First-principles data

compound	case	functional	remark	result
EtCOOH adsorbed on fluorinated α-Al2O3(0001), with 15.3 bridging F per nm²	molecular adsorbate, areal density 0.73 nm⁻²	r2SCAN+rVV10	not checked against measurements	adsorption energy (negative if bound) -0.37 eV
dissociation of Al(N(CH3)2)F* into Al(N(CH3)2)* and F* on Al/Co-terminated CoAl(110)	-	harmonic transition-state theory on r2SCAN+rVV10//rev-vdW-DF2	the same calculation in rev-vdW-DF2 missed its lab check on barriers; the slab's lower magnetic state isn't used	log10 of the forward rate constant in s⁻¹ (200 °C) 4.3; log10 of the forward rate constant in s⁻¹ (300 °C) 6.0; log10 of the forward rate constant in s⁻¹ (400 °C) 7.1; log10 of the backward rate constant in s⁻¹ (300 °C, per site at unit coverages) 11.2